IGZO [P2/m, #10], vacant gallium site adjacent to gallium-site silicon (Vac_Ga–Si_Ga), modeled as an ordered alloy
functional: HSE06
remark: Si_Ga–v_Ga can rearrange into a lower defect; v_Ga can rearrange into a lower defect
binding energy (positive if they attract) (Fermi level at the conduction band's bottom): 1.44 eV

ZrSiO4 [I41/amd], P on Si's site next to interstitial H
functional: r2SCAN
binding energy (positive if they attract) (P_Si(+1) + H_i(+1) → P_Si–H_i(+2)): -0.34 eV
binding energy (positive if they attract) (P_Si(+1) + H_i(-1) → P_Si–H_i(0)): 0.57 eV
binding energy (positive if they attract) (P_Si(-1) + H_i(-1) → P_Si–H_i(-2)): 0.16 eV

baddeleyite (zirconium dioxide), zirconium-site germanium adjacent to zirconium-site aluminum (Ge_Zr–Al_Zr)
functional: PBE0
remark: the host may rearrange around Al_Zr–Ge_Zr(+1)
binding energy (positive if they attract) (Al_Zr(0) + Ge_Zr(+1) → Al_Zr–Ge_Zr(+1)): 0.55 eV

HfO2 [Pca21], Mg on Hf's site next to interstitial H
functional: HSE06
remark: the host may rearrange around Mg_Hf–H_i(+1); the host may rearrange around Mg_Hf(0)
binding energy (positive if they attract) (Mg_Hf(0) + H_i(+1) → Mg_Hf–H_i(+1)): 0.67 eV

hexagonal lanthana [P3̄m1, #164], oxygen self-interstitial adjacent to oxygen-site fluorine (Oᵢ–F_O)
functional: r2SCAN
remark: the host may rearrange around F_O–O_i(+1)
binding energy (positive if they attract) (F_O(+1) + O_i(0) → F_O–O_i(+1)): -0.02 eV

alpha-aluminum oxide [R3̄c, #167], vacant oxygen site adjacent to aluminum-site calcium (Vac_O–Ca_Al)
functional: HSE06
binding energy (positive if they attract) (Fermi level at the valence band's top): 0.71 eV
binding energy (positive if they attract) (Fermi level at mid-gap): 1.64 eV
binding energy (positive if they attract) (Fermi level at the conduction band's bottom): 0.30 eV
binding energy (positive if they attract) (between neutral defects): 4.70 eV

silicon-I, substitutional selenium dopant adjacent to a substitutional nitrogen dopant (Se_Si–N_Si)
functional: HSE06
binding energy (positive if they attract) (N_Si(0) + Se_Si(+1) → N_Si–Se_Si(+1)): 2.54 eV
binding energy (positive if they attract) (N_Si(0) + Se_Si(0) → N_Si–Se_Si(0)): 2.38 eV

wurtzite gallium(III) nitride, vacant nitrogen site adjacent to nitrogen-site carbon (Vac_N–C_N)
functional: r2SCAN
binding energy (positive if they attract) (C_N(0) + v_N(+2) → C_N–v_N(+2)): 1.02 eV
binding energy (positive if they attract) (C_N(-1) + v_N(+1) → C_N–v_N(0)): 0.63 eV

zinc-blende gallium(III) phosphide [F4̄3m, #216], interstitial hydrogen adjacent to a vacant phosphorus site (Hᵢ–Vac_P)
functional: r2SCAN
remark: v_P–H_i(-2) can rearrange into a lower defect; v_P–H_i can rearrange into a lower defect; v_P can rearrange into a lower defect
binding energy (positive if they attract) (v_P(-1) + H_i(-1) → v_P–H_i(-2)): 1.37 eV

beta-Si3N4 [P63/m], P on Si's site next to Si on N's site
functional: PBE0
remark: some electrons of P_Si–Si_N(-3) may be the host's own; P_Si–Si_N can rearrange into a lower defect
binding energy (positive if they attract) (P_Si(-2) + Si_N(-1) → P_Si–Si_N(-3)): 3.34 eV

HfSiO4 [I41/amd], La on Hf's site next to Y on Hf's site
functional: HSE06
binding energy (positive if they attract) (Fermi level at mid-gap): -0.31 eV
binding energy (positive if they attract) (Fermi level at the conduction band's bottom): -0.31 eV
binding energy (positive if they attract) (between neutral defects): 0.22 eV

rutile stannic oxide [P4₂/mnm, #136], oxygen divacancy (Vac_O–Vac_O)
functional: HSE06
remark: v_O–v_O(+4) may not be converged
binding energy (positive if they attract) (v_O(+2) + v_O(+2) → v_O–v_O(+4)): -0.91 eV